formula  symmetry  method  density [g/cm³]  mean distance to the nearest neighbour [Å]  lattice constant a [Å]  lattice constant c [Å]  mean distance from the Cr site to its 6 nearest neighbours [Å]
Cs$_{2}$KCrBrCl$_{5}$  I4mm  r²SCAN  3.270  2.719  7.549  10.94  2.384